DFT results

Calculations on Si-site Pt in 4H-carborundum (on the 2b site with 4 C neighbours at a mean 1.89 Å) with HSE yield a minimum Pt–C interatomic distance in charge state -1 of 2.07 angstrom, a displacement of Pt from the lattice site in charge state -1 of 0.02 angstrom, a minimum Pt–C interatomic distance in charge state -2 of 2.08 angstrom and a displacement of Pt from the lattice site in charge state -2 of 0.03 angstrom.